Computed values

At the PBEsol on HSE06 geometries level, Au on Si's site next to interstitial Mn in diamond cubic Si (space group Fd-3m) (charge -1, spin 5/2, about C3v symmetry) (remark: not a gapped ground state in this method; sensitive to the k-mesh) shows a sum of Au atomic spin populations of 0.07 electrons, a sum of Mn atomic spin populations of 3.18 electrons and a sum of Si atomic spin populations of 1.75 electrons.
According to HSE06 hybrid DFT, an Au_Zr center in monoclinic ZrO2 (charge state +2, total spin 1/2, approximate point group C1) has a sum of Au atomic spin populations of 0.00 electrons, a sum of O atomic spin populations of 1.04 electrons and a sum of Zr atomic spin populations of -0.04 electrons.
At the HSE06 hybrid DFT level, an Au_Ge center in Ge (experimental lattice parameters, q = -2, S = 1/2, approximately Cs symmetry) (remark: sensitive to the k-mesh) shows a sum of Au atomic spin populations of 0.17 electrons and a sum of Ge atomic spin populations of 0.82 electrons.